First-principles data

## ordered InTe$_{0.5}$S$_{2.5}$ (space group P1, triclinic)
HSE06 results
calculated band-gap energy: 2.71 eV

## Ba2CuZn (space group P63/mmc)
r2SCAN results
formation energy: -0.12 eV per atom

## Ba$_2$CoAgN (space group P4/mmm, tetragonal), Zn$_\text{Co}$ defect, on 1 of 6 sublattice sites
r2SCAN results
density of states within about 0.4 eV of the Fermi energy: 0.482 states/eV per atom

## Sc$_6$PtSe$_2$(10$\bar{1}$0) slab (space group P$\bar{6}$2m, hexagonal), 19.4 Å thick film
HSE12s results
calculated band-gap energy: 0.00 eV

## TaSn(001) slab (space group P2$_1$3, cubic), 10.8 Å thick film
optB88-vdW results
density of states within about 0.2 eV of the Fermi energy: 0.554 states/eV per atom

## Sc$_4$GaC$_2$Sb(11$\bar{2}$0) slab (space group P$\bar{6}$m2, hexagonal), 8.3 Å thick film
PBEsol results
density of states within about 0.2 eV of the Fermi energy: 0.395 states/eV per atom

## Ca$_3$PBr$_3$ (space group Pm$\bar{3}$m, cubic)
PBEsol results
volume: 27.9 Å^3/atom

## ZrCo2P2 (space group Fmmm)
PBEsol results
remark: doubtful: it relaxed to a cell whose proportions differ from the given one's by over 8%
net magnetization: 0.20 μ_B/atom

## BaTeS3 (space group Pnma), Sr substituting for Ba, 12.5% Sr
r2SCAN results
calculated largest gap near E$_F$: 2.127 eV
calculated HOMO-LUMO energy gap ΔE$_{HL}$: 2.127 eV

## BeZn$_5$S$_3$Se$_3$ (space group Cm, monoclinic), Be$_\text{i}$ (q = 0) defect, periodic cell with 36 atoms
HSE06 results
calculated largest gap near E$_F$: 1.941 eV
calculated HOMO-LUMO energy gap ΔE$_{HL}$: 1.941 eV

## Mg4TeSeS10 (space group P-1)
r2SCAN results
remark: doubtful: the cell and its end members may not have kept one structure
energy of mixing ΔE$_{mix}$ (reference states: Mg$_2$TeS$_5$ and Mg$_2$SeS$_5$, both in space group C2/c): -1.526 meV/atom

## Ba2CuGeSi2 (space group Fmmm), neutral Si vacancy, 24-atom cell, from the pure elements
r²SCAN+SOC results
remark: doubtful: it includes the strain energy of another functional's geometry
ΔE$_f$: 1.94 eV

## Zr$_3$SnN(100) slab (space group Cmcm, orthorhombic), 6.9 Å thick film
LDA results
density of states within about 0.2 eV of the Fermi energy: 0.884 states/eV per atom

## CdSn$_4$Te$_5$(100) slab (space group I4/m, tetragonal), 19.7 Å thick film
HSE06 results
remark: doubtful: it includes the strain energy of another functional's geometry
surface energy γ: 0.20 J m⁻²

## VNi3Se4 (space group P-43m)
HSE06 results
density of states within about 0.4 eV of the Fermi energy: 0.712 states/eV per atom

## Pt$_5$TlP (space group P4/mmm, tetragonal), N$_\text{i}$ (q = 0) defect, vs. pure elements, 28 atoms/cell
PBEsol results
ΔE$_f$: 2.68 eV